DFT results

ScNiAs [F-43m] | HSE06 | calculated E_gap 0.71 eV
PtAs2 [R-3m, #166] | r2SCAN+rVV10 | magnetic moment 0.00 Bohr magnetons per atom